First-principles data

[r2SCAN] LiIr2O6 (P321) (remark: the magnetic order is undecided): net magnetic moment = 0.00 μB/atom
[r2SCAN+rVV10] barium trisulfide (BaS₃) (P4̄2₁m, tetragonal): net magnetic moment = 0.00 μB/atom
[r2SCAN] NaGdCl₄ (P1̄, triclinic) (remark: the magnetic order is undecided): net magnetic moment = 1.17 μB/atom
[r2SCAN] DyPdSn (Pnma, orthorhombic) (remark: 4f moments left out): net magnetic moment = 0.00 μB/atom
[r2SCAN+rVV10] Dy₆WO₁₂ (R3̄, rhombohedral) (remark: 4f moments left out): net magnetic moment = 0.00 μB/atom
[r2SCAN] NaZn₂O(BO₃) (P2₁/c, monoclinic): net magnetic moment = 0.00 μB/atom
[r2SCAN] ordered Sr₀.₅Ca₀.₅Sn (Pmma, orthorhombic): net magnetic moment = 0.00 μB/atom
[PBEsol] Zr₈N₇ (C2/m, monoclinic): net magnetic moment = 0.00 μB/atom
[r2SCAN] Ti₅AlPb₂ (I4/mcm, tetragonal) (remark: the magnetic order is undecided): net magnetic moment = 0.00 μB/atom
[r2SCAN] Sr₃Bi₂Se₆ (Cmcm, orthorhombic): net magnetic moment = 0.00 μB/atom
[r2SCAN] Ir3Ge7-type molybdenum antimonide: net magnetic moment = 0.00 μB/atom
[r2SCAN+rVV10] Ca₄As₂S (Fd3̄m, cubic): net magnetic moment = 0.00 μB/atom
[r2SCAN+rVV10] Zn₂Sn₂As₃P (C2, monoclinic): net magnetic moment = 0.00 μB/atom
[r2SCAN] Ho₂Hg₃Pb₃ (Pmmm, orthorhombic) (remark: 4f moments left out): net magnetic moment = 0.00 μB/atom
[HSE06] LuAuO₂ (R3̄m, rhombohedral): net magnetic moment = 0.00 μB/atom
[r2SCAN] Cu₈InGa₇O₁₆ (P1, triclinic): net magnetic moment = 0.00 μB/atom
[r2SCAN+rVV10] Sc7Ni2Te2 (Imm2) (remark: the magnetic order is undecided): net magnetic moment = 0.06 μB/atom
[r2SCAN] Bi6MoO12 (R-3): net magnetic moment = 0.00 μB/atom
[r2SCAN] Y₂Pt₃Al₅ (Ibam, orthorhombic): net magnetic moment = 0.00 μB/atom
[r2SCAN+rVV10] MgCdZn2Se4 (I-4): net magnetic moment = 0.00 μB/atom
[r2SCAN] Dy₆MoO₁₂ (R3̄, rhombohedral) (remark: 4f moments left out): net magnetic moment = 0.00 μB/atom
[r2SCAN0] Sr₁₆SbSi₇O₃₂ (P1, triclinic) (remark: the magnetic order is undecided): net magnetic moment = 0.02 μB/atom
[r2SCAN+rVV10] MoHg₈As₇P₈ (P1, triclinic): net magnetic moment = 0.00 μB/atom
[r2SCAN] MnFe4Al3 (P4/mmm) (remark: the magnetic order is undecided): net magnetic moment = 0.50 μB/atom